Calculated properties

With r2SCAN meta-GGA, we obtain for ordered MnSe₀.₅Te₀.₅ (P2/m) a largest local magnetic moment (spin contribution) of 4.379 μB.
Calculations on NbTaLi₂O₆ (R-3) with DFT (PBE) yield a V/N of 10.9 Å^3/atom.